Relaxed structures from a DFT study of P on O's site in Ga2O3 (C2/m)

They can include metastable forms and reference structures, such as a clean host or a free molecule. Learned potentials proposed many of the starting structures, and made any amorphous part.

A periodic cell (Ga68O101P, charge +6, net moment 1 μB), relaxed in HSE06:
170
Lattice="-3.3507 -4.5598 -11.2842 -1.3888 -12.1593 5.641 -10.8679 6.0797 -5.6454" pbc="T T T"
Ga -13.455 1.52 -15.263
O -13.017 -4.57 -13.535
O -13.011 -1.527 -13.522
O -13.021 1.538 -13.474
Ga -10.124 -3.028 -12.979
Ga -10.191 0.029 -12.954
O -9.188 -1.492 -12.681
O -9.162 -4.558 -12.611
Ga -13.413 -6.083 -12.431
Ga -13.397 -3.03 -12.419
Ga -13.363 -0.044 -12.35
O -5.354 -4.539 -11.671
O -11.492 -3.038 -11.716
O -11.482 -6.088 -11.589
O -11.515 -0.001 -11.624
O -13.543 -7.577 -11.012
O -7.344 -6.069 -10.966
O -13.532 -4.609 -10.995
O -7.483 -3.087 -10.896
O -13.544 -1.569 -10.933
Ga -11.647 -7.743 -10.469
Ga -11.646 -4.45 -10.448
Ga -11.693 -10.665 -10.259
Ga -5.581 -3.066 -10.256
Ga -5.456 -6.067 -10.231
Ga -11.689 -1.538 -10.226
Ga -11.683 1.405 -10.152
O -3.581 -6.066 -9.919
O -9.79 -1.564 -9.907
O -9.798 1.502 -9.915
O -9.841 -7.489 -9.77
O -9.835 -4.661 -9.76
Ga -8.617 -6.078 -9.75
Ga -8.799 -9.072 -9.587
Ga -8.798 -3.065 -9.575
Ga -8.817 -0.029 -9.614
O -12.046 -12.152 -9.091
O -12.023 -9.07 -9.142
O -5.886 -4.571 -9.076
O -12.017 -3.118 -9.121
O -5.956 -1.546 -9.138
O -5.902 -7.539 -9.046
O -12.063 -0.073 -9.033
O -12.057 2.951 -9.036
O -12.169 -6.079 -8.854
O -14.231 -7.367 -8.124
P -13.423 -6.089 -7.923
Ga -10.475 -6.068 -7.912
O -8.526 -6.075 -7.881
O -8.336 -12.138 -7.831
O -8.315 -9.107 -7.834
O -8.286 -3.032 -7.825
O -8.331 -0.019 -7.849
Ga -5.554 -1.578 -7.388
Ga -5.48 -13.641 -7.286
Ga -5.475 -10.61 -7.294
Ga -11.583 -9.065 -7.348
Ga -5.395 -7.581 -7.286
Ga -5.367 -4.551 -7.317
Ga -11.586 -3.1 -7.33
Ga -11.582 -0.047 -7.261
Ga -11.546 3.001 -7.254
O -4.381 -2.982 -7.058
O -10.587 4.556 -7.09
O -4.464 -12.135 -7.019
O -10.621 -10.592 -7.028
O -4.438 -9.123 -6.977
O -10.551 -7.595 -6.966
O -4.391 -6.068 -7.002
O -10.526 -4.547 -6.952
O -10.614 -1.581 -6.996
O -10.584 1.472 -7.005
Ga -8.704 -10.628 -6.693
Ga -8.7 -1.512 -6.691
Ga -8.685 1.51 -6.704
Ga -8.7 -13.639 -6.641
Ga -8.618 -7.675 -6.592
Ga -8.588 -4.475 -6.588
Ga -2.556 -3.184 -6.557
O -12.964 -8.945 -6.069
O -6.805 -13.682 -5.995
O -6.796 -10.626 -5.994
O -6.757 -7.586 -6.004
O -6.724 -4.558 -6.027
O -6.758 -1.516 -5.995
O -6.776 1.499 -6.016
O -8.881 -12.157 -5.29
O -8.837 -9.127 -5.271
O -8.794 -6.069 -5.296
O -8.79 -3.01 -5.251
O -8.84 -0.02 -5.285
O -8.82 3.023 -5.306
O -2.668 -4.586 -5.234
O -2.714 -1.557 -5.236
Ga -6.978 -0.005 -4.656
Ga -7.024 -12.158 -4.624
Ga -6.956 -9.115 -4.597
Ga -6.903 -6.098 -4.58
Ga -6.906 -3.042 -4.59
Ga -6.956 3.061 -4.623
Ga -13.034 -7.763 -4.473
O -4.789 0.006 -4.435
O -5.038 -15.232 -4.251
Ga -4.138 -13.702 -4.274
O -5.098 -12.174 -4.339
Ga -4.14 -10.646 -4.278
O -11.165 -7.623 -4.315
O -4.996 -6.13 -4.256
O -11.166 -4.552 -4.308
O -4.993 -3.101 -4.292
O -11.193 -1.521 -4.276
O -5.04 -9.118 -4.221
O -11.171 1.533 -4.247
Ga -10.176 -9.15 -3.98
Ga -3.987 -7.628 -3.957
Ga -10.177 -6.092 -4.049
Ga -10.174 -3.027 -4.013
Ga -10.198 0.006 -4.01
Ga -10.147 3.036 -4.005
Ga -4.027 -4.627 -3.948
Ga -4.083 -1.635 -3.82
O -7.35 -10.634 -3.49
O -7.229 -4.562 -3.458
O -7.126 1.493 -3.484
O -7.272 -7.613 -3.433
O -7.114 -1.492 -3.445
O -3.376 -10.899 -2.47
O -9.737 -6.102 -2.27
O -9.681 -3.037 -2.253
O -9.713 -9.142 -2.217
O -3.548 -7.632 -2.171
O -3.565 -4.56 -2.183
O -3.527 -1.518 -2.145
O -3.563 1.547 -2.143
Ga -6.942 -10.594 -1.744
Ga -6.796 -7.616 -1.667
Ga -6.75 -4.582 -1.702
O -5.936 -12.166 -1.598
Ga -6.786 -1.519 -1.649
O -5.791 -9.18 -1.411
O -5.796 -6.107 -1.369
O -11.988 -4.531 -1.442
O -5.818 -3.039 -1.307
Ga -10.057 -4.596 -1.161
Ga -10.048 -7.609 -1.091
Ga -3.908 -6.057 -1.034
Ga -3.884 -3.067 -1.013
Ga -3.893 0.022 -1.006
Ga -3.969 -8.98 -0.903
O -8.145 -4.59 -0.456
O -2.106 -9.297 -0.419
O -8.156 -7.61 -0.388
O -2.059 -6.085 -0.322
O -2.011 -3.046 -0.322
Ga -4.824 -12.155 -0.221
O -10.205 -6.056 0.312
O -4.121 -10.588 0.409
O -4.088 -7.566 0.411
O -4.11 -4.504 0.398
Ga -2.217 -7.48 1.12
Ga -2.213 -4.5 1.093
Ga -2.171 -10.483 1.164
O -6.419 -9.037 1.327
O -6.441 -6.013 1.362
Ga -5.458 -7.513 1.698
Ga -5.505 -10.496 1.817
O -2.491 -12.156 2.043
O -2.6 -9.03 2.224
O -2.587 -6.007 2.235
Ga -2.078 -12.156 3.925

A periodic cell (Ga68O101P, charge +7), relaxed in HSE06:
170
Lattice="-3.3507 -4.5598 -11.2842 -1.3888 -12.1593 5.641 -10.8679 6.0797 -5.6454" pbc="T T T"
Ga -13.45 1.449 -15.263
O -12.971 -4.567 -13.62
O -13.038 -1.522 -13.532
O -13.029 1.508 -13.477
Ga -10.104 -3.011 -12.973
Ga -10.294 0.004 -12.98
O -9.197 -1.452 -12.68
O -9.148 -4.537 -12.593
Ga -13.31 -6.08 -12.516
Ga -13.321 -3.044 -12.481
Ga -13.406 -0.05 -12.321
O -5.367 -4.515 -11.666
O -11.472 -3.023 -11.713
O -11.473 -6.082 -11.624
O -11.556 -0.017 -11.62
O -13.48 -7.637 -11.115
O -13.512 -4.534 -11.147
O -7.36 -6.048 -10.945
O -7.477 -3.026 -10.869
O -13.571 -1.567 -10.93
Ga -11.593 -7.762 -10.533
Ga -11.691 -4.441 -10.437
Ga -11.696 -10.676 -10.278
Ga -5.486 -6.073 -10.21
Ga -5.588 -3.056 -10.242
Ga -11.732 -1.533 -10.223
Ga -11.712 1.44 -10.183
O -9.801 -10.574 -9.881
O -3.608 -6.095 -9.93
O -9.831 -1.574 -9.915
O -9.821 1.517 -9.938
O -9.843 -7.507 -9.785
O -9.883 -4.66 -9.761
Ga -8.661 -6.073 -9.744
Ga -8.793 -9.077 -9.585
Ga -8.835 -3.071 -9.584
Ga -8.909 -0.027 -9.607
O -12.025 -9.072 -9.203
O -12.113 -12.154 -9.113
O -5.887 -4.56 -9.072
O -12.091 -3.12 -9.104
O -5.792 -1.483 -9.107
O -5.9 -7.571 -9.022
O -12.066 -0.05 -9.046
O -12.076 2.956 -9.019
O -12.32 -6.046 -8.928
P -13.755 -6.223 -8.338
O -14.075 -7.716 -8.14
Ga -10.612 -6.06 -7.895
O -8.599 -6.086 -7.877
O -8.324 -0.024 -7.882
O -8.31 -12.06 -7.761
O -8.314 -9.145 -7.806
O -8.289 -3.041 -7.85
Ga -5.468 -10.689 -7.414
Ga -11.7 -9.037 -7.391
Ga -5.396 -7.625 -7.261
Ga -5.376 -4.56 -7.311
Ga -11.63 -3.082 -7.315
Ga -5.46 -1.54 -7.322
Ga -11.581 -0.035 -7.279
Ga -5.45 -13.647 -7.233
Ga -11.549 3.001 -7.249
O -10.766 -10.586 -7.066
O -4.372 -3.003 -7.059
O -10.59 4.555 -7.09
O -10.593 -7.619 -7.003
O -4.421 -6.095 -7.002
O -10.567 -4.534 -6.959
O -10.617 -1.574 -7.008
O -10.576 1.476 -7.003
O -4.406 -12.141 -6.865
O -4.45 -9.208 -6.896
Ga -8.955 -10.598 -6.725
Ga -8.686 -1.517 -6.717
Ga -8.667 1.506 -6.721
Ga -8.712 -13.627 -6.64
Ga -8.632 -7.667 -6.601
Ga -8.607 -4.488 -6.619
Ga -2.549 -3.176 -6.579
O -12.973 -9.022 -6.013
O -6.762 -7.642 -5.98
O -6.74 -4.583 -6.039
O -6.746 -1.514 -6.016
O -6.765 1.51 -6.016
O -6.785 -13.621 -5.94
O -6.24 -10.786 -5.672
O -8.937 -12.098 -5.294
O -8.795 -9.213 -5.287
O -8.806 -6.099 -5.306
O -8.786 -3.016 -5.288
O -8.807 -0.017 -5.329
O -8.827 3.012 -5.319
O -2.7 -4.583 -5.246
O -2.682 -1.52 -5.235
Ga -4.396 -10.504 -4.989
Ga -6.929 0.005 -4.662
Ga -7.198 -12.141 -4.577
Ga -6.9 -6.086 -4.584
Ga -6.903 -3.029 -4.607
Ga -6.968 3.064 -4.622
Ga -6.93 -9.076 -4.494
Ga -13.052 -7.759 -4.451
O -4.804 0.035 -4.462
O -5.046 -15.275 -4.274
Ga -3.944 -13.923 -4.299
O -11.169 -7.635 -4.346
O -11.186 -4.548 -4.324
O -4.993 -3.068 -4.303
O -11.18 -1.509 -4.262
O -4.998 -6.131 -4.236
O -11.183 1.52 -4.233
O -5.021 -9.106 -4.066
Ga -10.202 -6.093 -4.068
Ga -10.173 -3.031 -4.063
Ga -10.166 0.009 -4.082
Ga -10.18 -9.154 -3.989
Ga -4.047 -4.604 -3.951
Ga -10.153 3.02 -4.024
Ga -3.961 -7.619 -3.901
Ga -4.074 -1.579 -3.873
O -4.005 -12 -3.764
O -7.225 -4.55 -3.478
O -7.12 -1.481 -3.459
O -7.122 1.5 -3.476
O -7.33 -10.637 -3.433
O -7.303 -7.584 -3.403
O -9.746 -6.117 -2.296
O -9.656 -3.048 -2.313
O -9.709 -9.142 -2.233
O -3.579 -4.535 -2.186
O -3.551 -1.49 -2.166
O -3.528 -7.602 -2.117
O -3.578 1.585 -2.122
Ga -6.877 -10.602 -1.686
Ga -6.726 -4.571 -1.732
Ga -6.756 -1.496 -1.675
Ga -6.8 -7.594 -1.64
O -5.838 -12.14 -1.548
O -3.021 -11.521 -1.425
O -5.787 -9.151 -1.36
O -5.791 -6.095 -1.359
O -11.975 -4.536 -1.423
O -5.819 -3.024 -1.306
Ga -10.024 -4.605 -1.214
Ga -10.057 -7.613 -1.1
Ga -3.909 -6.015 -1.023
Ga -3.889 -3.034 -1.034
Ga -3.884 0.035 -1.01
Ga -3.997 -8.906 -0.815
O -8.122 -4.62 -0.498
O -8.168 -7.607 -0.384
Ga -4.547 -12.042 -0.292
O -2.106 -9.154 -0.33
O -2.048 -6.049 -0.328
O -2.024 -3.027 -0.321
O -10.216 -6.063 0.301
O -4.113 -4.487 0.398
O -4.103 -7.503 0.457
O -4.14 -10.453 0.557
Ga -2.187 -7.507 1.046
Ga -2.212 -4.493 1.057
Ga -2.2 -10.445 1.221
O -6.447 -8.996 1.392
Ga -5.45 -7.499 1.747
Ga -5.569 -10.5 1.836
O -2.486 -12.143 2.065
O -2.613 -6.028 2.188
O -2.556 -8.973 2.293
Ga -2.08 -12.156 3.94

A periodic cell (Ga68O101P, charge +6, net moment 1 μB), relaxed in HSE06:
170
Lattice="-3.3507 -4.5598 -11.2842 -1.3888 -12.1593 5.641 -10.8679 6.0797 -5.6454" pbc="T T T"
Ga -13.477 1.556 -15.296
O -13.05 -4.576 -13.555
O -13.038 -1.527 -13.552
O -13.057 1.542 -13.506
Ga -10.159 -3.038 -13.002
Ga -10.229 0.017 -12.982
O -9.226 -1.502 -12.706
O -9.172 -4.549 -12.628
Ga -13.396 -6.087 -12.443
Ga -13.413 -3.03 -12.444
Ga -13.389 -0.042 -12.38
O -5.366 -4.523 -11.689
O -11.523 -3.045 -11.738
O -11.546 -0.005 -11.654
O -11.477 -6.086 -11.598
O -13.529 -7.561 -11.029
O -7.375 -6.058 -10.957
O -13.526 -4.626 -11.014
O -13.573 -1.58 -10.959
O -7.472 -3.044 -10.905
Ga -11.642 -7.743 -10.472
Ga -11.649 -4.447 -10.443
Ga -11.711 -10.664 -10.28
Ga -5.479 -6.066 -10.254
Ga -5.562 -3.05 -10.283
Ga -11.729 -1.527 -10.249
Ga -11.718 1.449 -10.196
O -9.832 1.522 -9.95
O -3.598 -6.04 -9.945
O -9.832 -1.571 -9.931
O -9.845 -7.521 -9.808
Ga -8.683 -6.076 -9.757
O -9.84 -4.625 -9.806
Ga -8.802 -9.082 -9.612
Ga -8.809 -3.053 -9.602
Ga -8.912 -0.021 -9.625
O -12.053 -9.072 -9.16
O -5.827 -1.486 -9.155
O -12.079 -12.152 -9.118
O -5.907 -7.549 -9.075
O -5.873 -4.546 -9.104
O -12.047 -3.105 -9.132
O -12.07 -0.048 -9.066
O -12.065 2.993 -9.083
O -12.186 -6.067 -8.757
O -8.294 -9.132 -7.857
O -8.586 -6.077 -7.889
O -8.263 -3.008 -7.86
O -8.335 -0.009 -7.89
O -8.359 -12.148 -7.846
P -13.451 -6.074 -7.83
Ga -10.548 -6.072 -7.779
Ga -11.619 -9.086 -7.368
Ga -5.506 -1.549 -7.375
Ga -5.479 -13.658 -7.311
Ga -5.478 -10.633 -7.308
Ga -5.403 -7.595 -7.317
Ga -5.382 -4.554 -7.339
Ga -11.599 -3.065 -7.346
Ga -11.593 -0.024 -7.292
Ga -11.567 3.018 -7.304
O -10.646 -10.61 -7.064
O -4.398 -2.992 -7.078
O -10.593 4.56 -7.101
O -4.454 -9.138 -7.004
O -10.526 -7.665 -6.969
O -4.415 -6.076 -7.028
O -10.502 -4.483 -6.957
O -10.611 -1.552 -7.025
O -10.592 1.492 -7.041
O -4.496 -12.152 -6.844
Ga -8.745 -13.657 -6.679
Ga -8.749 -10.63 -6.737
Ga -8.696 -1.499 -6.716
Ga -8.691 1.517 -6.734
Ga -8.61 -7.697 -6.614
Ga -8.579 -4.458 -6.625
Ga -2.582 -3.191 -6.573
O -13.121 -6.07 -6.36
O -12.985 -9.021 -6.08
O -6.736 -4.57 -6.05
O -6.807 -13.636 -5.999
O -6.796 -10.69 -5.99
O -6.76 -7.617 -6.026
O -6.752 -1.5 -6.024
O -6.773 1.493 -6.048
O -8.975 -12.166 -5.316
O -8.827 -9.172 -5.281
O -8.8 -6.088 -5.318
O -2.709 -4.606 -5.263
O -8.785 -3 -5.273
O -8.838 -0.013 -5.316
O -8.829 3.023 -5.336
O -2.759 -1.622 -5.225
Ga -7.203 -12.161 -4.684
Ga -6.967 -0.005 -4.682
Ga -6.944 -9.141 -4.617
Ga -13.055 -7.708 -4.567
Ga -6.922 -6.112 -4.599
Ga -6.921 -3.047 -4.598
Ga -6.973 3.063 -4.644
O -4.778 0.003 -4.468
O -5.021 -15.148 -4.289
Ga -4.094 -13.623 -4.266
Ga -4.108 -10.731 -4.274
O -5.029 -9.202 -4.265
O -11.18 -7.615 -4.342
O -5.019 -6.161 -4.278
O -11.17 -4.557 -4.331
O -5.024 -3.12 -4.301
O -11.187 -1.519 -4.279
O -11.173 1.54 -4.281
Ga -10.186 -6.094 -4.07
Ga -10.2 -9.139 -4.011
Ga -4.015 -7.669 -3.983
Ga -4.055 -4.649 -3.966
Ga -10.182 -3.034 -4.041
Ga -10.198 0.012 -4.042
Ga -10.165 3.056 -4.04
Ga -4.112 -1.644 -3.837
O -7.23 -10.695 -3.502
O -7.265 -7.644 -3.459
O -7.253 -4.576 -3.476
O -7.117 -1.489 -3.46
O -7.146 1.488 -3.511
O -3.409 -13.418 -2.51
O -3.426 -10.903 -2.509
O -9.708 -9.142 -2.253
O -9.734 -6.106 -2.294
O -9.707 -3.038 -2.271
O -3.575 -7.633 -2.2
O -3.583 -4.564 -2.205
O -3.567 -1.519 -2.154
O -3.582 1.55 -2.157
Ga -6.892 -10.618 -1.728
Ga -6.816 -7.616 -1.685
Ga -6.768 -4.583 -1.719
Ga -6.782 -1.519 -1.662
O -5.844 -12.163 -1.592
O -5.801 -9.167 -1.43
O -5.815 -6.108 -1.388
O -11.995 -4.542 -1.445
O -5.829 -3.046 -1.326
Ga -10.068 -4.605 -1.183
Ga -10.062 -7.611 -1.119
Ga -3.922 -6.058 -1.055
Ga -3.896 -3.067 -1.026
Ga -3.906 0.021 -1.015
Ga -3.983 -8.97 -0.918
O -8.162 -4.587 -0.472
O -2.107 -9.202 -0.416
O -8.173 -7.608 -0.409
O -2.024 -3.037 -0.352
O -2.065 -6.083 -0.348
Ga -4.687 -12.154 -0.219
O -10.22 -6.048 0.288
O -4.152 -10.523 0.421
O -4.107 -7.552 0.393
O -4.11 -4.516 0.379
Ga -2.18 -10.53 1.077
Ga -2.212 -7.52 1.068
Ga -2.214 -4.518 1.067
O -6.449 -9.036 1.321
O -6.459 -6.016 1.351
Ga -5.475 -7.518 1.675
Ga -5.53 -10.502 1.797
O -2.531 -12.153 2.049
O -2.562 -9.055 2.2
O -2.558 -6.045 2.218
Ga -2.094 -12.159 3.892

A periodic cell (Ga68O101P, charge +5), relaxed in HSE06:
170
Lattice="-3.3507 -4.5598 -11.2842 -1.3888 -12.1593 5.641 -10.8679 6.0797 -5.6454" pbc="T T T"
Ga -13.475 1.529 -15.27
O -13.022 -4.568 -13.526
O -13.019 -1.527 -13.515
O -13.032 1.542 -13.482
Ga -10.144 -3.034 -12.962
Ga -10.188 0.022 -12.954
O -9.195 -1.502 -12.674
O -9.173 -4.562 -12.612
Ga -13.423 -6.08 -12.406
Ga -13.404 -3.034 -12.397
Ga -13.369 -0.035 -12.349
O -5.363 -4.544 -11.669
O -11.504 -3.044 -11.691
O -11.499 -6.086 -11.58
O -11.517 0.002 -11.631
O -13.561 -7.586 -10.999
O -13.551 -4.596 -10.985
O -7.371 -6.069 -10.949
O -7.482 -3.084 -10.895
O -13.551 -1.556 -10.933
Ga -11.687 -7.718 -10.416
Ga -11.687 -4.468 -10.394
Ga -11.696 -10.66 -10.255
Ga -5.571 -3.057 -10.255
Ga -5.476 -6.068 -10.23
Ga -11.692 -1.53 -10.226
Ga -11.681 1.432 -10.179
O -3.595 -6.065 -9.917
O -9.791 -1.552 -9.904
O -9.792 1.509 -9.912
O -9.853 -7.51 -9.787
O -9.846 -4.634 -9.779
Ga -8.672 -6.074 -9.745
Ga -8.809 -9.075 -9.593
Ga -8.804 -3.059 -9.579
Ga -8.811 -0.021 -9.614
O -12.046 -12.154 -9.089
O -12.037 -9.087 -9.122
O -5.909 -7.545 -9.05
O -5.885 -4.565 -9.075
O -12.032 -3.092 -9.104
O -5.96 -1.542 -9.132
O -12.059 -0.05 -9.046
O -12.057 2.965 -9.037
O -12.193 -6.074 -8.826
Ga -10.559 -6.068 -7.851
O -8.582 -6.073 -7.875
O -8.342 -12.146 -7.836
O -8.313 -9.112 -7.84
O -8.289 -3.024 -7.827
O -8.332 -0.01 -7.845
P -13.388 -6.083 -7.671
Ga -5.553 -1.57 -7.381
Ga -5.473 -13.646 -7.278
Ga -5.468 -10.613 -7.294
Ga -11.587 -9.078 -7.335
Ga -5.4 -7.58 -7.291
Ga -5.37 -4.546 -7.314
Ga -11.591 -3.083 -7.319
Ga -11.586 -0.033 -7.273
Ga -11.556 3.009 -7.257
O -4.389 -2.979 -7.056
O -10.591 4.559 -7.082
O -4.463 -12.137 -7.032
O -10.614 -10.603 -7.026
O -4.442 -9.118 -6.994
O -4.399 -6.066 -7.007
O -10.612 -1.563 -7
O -10.588 1.483 -7.002
O -10.543 -7.623 -6.948
O -10.522 -4.519 -6.935
Ga -8.698 -10.633 -6.696
Ga -8.702 -1.507 -6.688
Ga -8.689 1.516 -6.698
Ga -8.702 -13.646 -6.644
Ga -8.62 -7.677 -6.6
Ga -8.595 -4.473 -6.595
Ga -2.548 -3.155 -6.585
O -6.811 -13.687 -5.999
O -6.8 -10.628 -6.003
O -12.952 -9.004 -6.037
O -6.762 -7.582 -6.01
O -6.732 -4.558 -6.029
O -6.765 -1.513 -5.993
O -6.78 1.504 -6.012
O -8.876 -12.159 -5.29
O -8.831 -9.128 -5.268
O -8.798 -6.068 -5.288
O -8.841 -0.014 -5.278
O -8.825 3.026 -5.298
O -2.679 -4.578 -5.25
O -8.793 -3.007 -5.245
O -2.714 -1.577 -5.225
Ga -6.971 -0.003 -4.652
Ga -7.008 -12.16 -4.625
Ga -6.944 -9.125 -4.599
Ga -6.911 -6.097 -4.578
Ga -6.914 -3.041 -4.582
Ga -6.958 3.06 -4.617
Ga -13.036 -7.749 -4.489
O -4.777 0.003 -4.462
O -5.033 -15.21 -4.254
O -5.099 -12.174 -4.349
O -11.166 -7.617 -4.305
O -5.004 -6.128 -4.26
O -11.169 -4.551 -4.302
O -5.003 -3.1 -4.289
O -11.189 -1.519 -4.278
O -11.174 1.534 -4.251
Ga -4.103 -13.678 -4.166
Ga -4.105 -10.669 -4.171
O -5.033 -9.136 -4.233
Ga -10.171 -9.143 -3.98
Ga -4.003 -7.635 -3.968
Ga -10.177 -6.086 -4.037
Ga -4.027 -4.624 -3.955
Ga -10.177 -3.026 -4.003
Ga -10.199 0.008 -4
Ga -10.155 3.039 -3.998
Ga -4.09 -1.627 -3.829
O -7.351 -10.637 -3.485
O -7.128 1.491 -3.475
O -7.268 -7.618 -3.435
O -7.239 -4.563 -3.45
O -7.118 -1.489 -3.439
O -3.374 -13.442 -2.427
O -3.388 -10.895 -2.424
O -9.734 -6.092 -2.259
O -9.716 -9.134 -2.212
O -3.559 -7.631 -2.182
O -3.576 -4.561 -2.186
O -9.685 -3.033 -2.242
O -3.547 -1.52 -2.144
O -3.577 1.538 -2.146
Ga -6.938 -10.599 -1.737
Ga -6.8 -7.618 -1.666
Ga -6.774 -4.579 -1.686
O -5.937 -12.165 -1.579
Ga -6.806 -1.52 -1.636
O -5.795 -9.18 -1.411
O -5.809 -6.103 -1.369
O -11.991 -4.541 -1.442
O -5.83 -3.039 -1.31
Ga -10.053 -7.602 -1.084
Ga -10.066 -4.585 -1.137
Ga -3.916 -6.064 -1.037
Ga -3.9 -3.068 -1.012
Ga -3.908 0.019 -0.999
Ga -3.958 -9.006 -0.934
O -2.095 -9.239 -0.391
O -8.159 -7.61 -0.386
O -8.158 -4.579 -0.428
Ga -4.741 -12.157 -0.263
O -2.062 -6.082 -0.332
O -2.024 -3.043 -0.325
O -10.212 -6.064 0.318
O -4.118 -10.573 0.417
O -4.095 -7.574 0.396
O -4.116 -4.511 0.394
Ga -2.176 -10.493 1.15
Ga -2.218 -7.502 1.103
Ga -2.219 -4.511 1.089
O -6.424 -9.045 1.33
O -6.443 -6.023 1.364
Ga -5.454 -7.523 1.689
Ga -5.508 -10.511 1.806
O -2.501 -12.157 2.05
O -2.596 -9.042 2.229
O -2.581 -6.022 2.228
Ga -2.088 -12.157 3.924

A periodic cell (Ga68O101P, charge +3), relaxed in HSE06:
170
Lattice="-3.3507 -4.5598 -11.2842 -1.3888 -12.1593 5.641 -10.8679 6.0797 -5.6454" pbc="T T T"
Ga -13.476 1.534 -15.258
O -13.026 -4.547 -13.568
O -13.023 -1.525 -13.508
O -13.042 1.538 -13.465
Ga -10.15 -3.041 -12.963
Ga -10.183 0.012 -12.96
O -9.183 -1.508 -12.683
Ga -13.356 -6.079 -12.448
Ga -13.384 -3.051 -12.384
Ga -13.378 -0.04 -12.335
Ga -7.263 -4.548 -12.237
O -11.49 -6.088 -11.772
O -11.492 -3.049 -11.687
O -5.359 -4.54 -11.643
O -11.511 -0.001 -11.635
O -13.546 -7.6 -11.052
O -13.528 -4.571 -11.032
O -7.407 -6.064 -10.888
O -7.426 -3.03 -10.902
O -13.548 -1.546 -10.928
Ga -11.632 -7.631 -10.363
Ga -11.626 -4.558 -10.352
Ga -11.69 -10.633 -10.261
Ga -5.521 -6.056 -10.197
Ga -5.531 -3.03 -10.242
Ga -11.674 -1.568 -10.238
Ga -11.679 1.401 -10.169
O -9.738 -7.6 -9.964
O -9.73 -4.554 -9.969
O -3.609 -6.055 -9.91
O -9.77 -1.53 -9.921
O -9.788 1.514 -9.923
Ga -8.776 -9.109 -9.615
Ga -8.772 -6.079 -9.628
Ga -8.77 -3.037 -9.613
Ga -8.795 -0.007 -9.625
O -11.903 -6.094 -9.28
O -12.06 -12.142 -9.091
O -12.032 -9.098 -9.128
O -5.848 -4.528 -9.064
O -12.016 -3.093 -9.116
O -5.918 -1.515 -9.115
O -5.879 -7.558 -9.04
O -12.04 -0.079 -9.047
O -12.029 2.913 -9.003
O -14.225 -7.422 -8.076
O -8.334 -6.085 -7.853
O -8.332 -0.015 -7.856
O -8.336 -12.141 -7.828
O -8.319 -9.113 -7.847
O -8.299 -3.043 -7.849
Ga -11.439 -6.087 -7.502
Ga -5.511 -1.546 -7.359
Ga -5.438 -10.603 -7.281
Ga -11.595 -9.098 -7.346
Ga -5.415 -7.574 -7.272
P -13.778 -6.076 -7.329
Ga -5.393 -4.542 -7.293
Ga -11.593 -3.089 -7.336
Ga -11.571 -0.051 -7.277
Ga -5.424 -13.627 -7.249
Ga -11.551 2.993 -7.224
O -10.601 4.556 -7.082
O -4.423 -12.117 -7.023
O -10.614 -10.612 -7.02
O -4.432 -9.1 -6.991
O -10.569 -7.605 -7.035
O -4.411 -6.06 -6.993
O -10.553 -4.573 -7.037
O -4.392 -2.986 -7.035
O -10.603 -1.58 -7.005
O -10.579 1.467 -6.995
Ga -8.69 -10.613 -6.692
Ga -8.653 -7.6 -6.693
Ga -8.634 -4.567 -6.704
Ga -8.686 -1.537 -6.707
Ga -8.678 1.51 -6.71
Ga -8.676 -13.644 -6.634
Ga -2.561 -3.156 -6.559
O -6.77 -13.656 -5.985
O -6.783 -10.621 -6
O -12.963 -8.98 -6.036
O -6.769 -7.595 -5.99
O -6.752 -4.562 -6.016
O -6.777 -1.525 -6.02
O -6.785 1.518 -6.023
O -8.849 -12.144 -5.286
O -8.843 -9.106 -5.293
O -8.829 -6.08 -5.287
O -8.823 -3.047 -5.297
O -8.83 -0.017 -5.303
O -8.837 3.034 -5.3
O -2.677 -4.599 -5.234
O -2.76 -1.681 -5.089
Ga -6.953 -0.005 -4.672
Ga -6.968 -12.141 -4.614
Ga -6.946 -9.109 -4.612
Ga -6.936 -6.1 -4.584
Ga -6.953 -3.076 -4.615
Ga -6.976 3.07 -4.614
Ga -13.092 -7.782 -4.43
O -4.803 -0.006 -4.422
O -4.996 -15.183 -4.256
O -5.053 -12.158 -4.319
O -11.202 -7.609 -4.325
O -11.213 -4.567 -4.346
O -5.044 -3.123 -4.28
O -11.184 -1.514 -4.307
O -11.162 1.539 -4.273
Ga -4.032 -13.659 -4.174
Ga -4.038 -10.656 -4.184
O -5.018 -9.141 -4.231
O -5.015 -6.128 -4.247
Ga -10.198 -3.045 -4.053
Ga -10.178 -9.124 -4.003
Ga -4.003 -7.633 -3.963
Ga -10.199 -6.084 -4.031
Ga -10.185 0.01 -4.032
Ga -10.165 3.052 -3.988
Ga -4.038 -4.622 -3.941
Ga -4.156 -1.641 -3.779
O -7.326 -10.623 -3.473
O -7.131 -1.504 -3.495
O -7.15 1.493 -3.483
O -7.275 -7.618 -3.427
O -7.278 -4.58 -3.446
O -3.364 -10.815 -2.434
O -9.755 -6.089 -2.257
O -9.718 -3.055 -2.298
O -9.742 -9.125 -2.225
O -3.561 -7.626 -2.173
O -3.549 -4.555 -2.183
O -3.533 -1.521 -2.114
O -3.548 1.542 -2.121
Ga -6.9 -10.604 -1.72
Ga -6.8 -7.605 -1.662
Ga -6.786 -4.567 -1.684
Ga -6.768 -1.52 -1.702
O -5.935 -12.154 -1.467
O -5.796 -9.159 -1.391
O -5.806 -6.091 -1.37
O -11.989 -4.549 -1.45
O -5.791 -3.045 -1.409
O -5.778 0.007 -1.443
Ga -10.061 -7.595 -1.079
Ga -10.048 -4.564 -1.124
Ga -3.905 -6.054 -1.039
Ga -3.907 -3.052 -0.973
Ga -3.96 -9.011 -0.92
O -2.102 -9.275 -0.396
O -8.166 -7.604 -0.391
O -8.154 -4.568 -0.419
O -2.041 -6.097 -0.336
O -2.022 -3.038 -0.307
Ga -4.608 -12.162 -0.195
O -10.219 -6.073 0.321
O -4.083 -7.567 0.407
O -4.072 -4.551 0.38
O -4.163 -10.479 0.55
Ga -2.212 -7.483 1.111
Ga -2.2 -4.505 1.093
Ga -2.237 -10.469 1.206
O -6.459 -9.044 1.359
O -6.432 -6.051 1.361
Ga -5.451 -7.547 1.695
Ga -5.565 -10.524 1.857
O -2.523 -12.162 2.074
O -2.561 -6.01 2.24
O -2.558 -8.996 2.265
Ga -2.101 -12.158 3.947
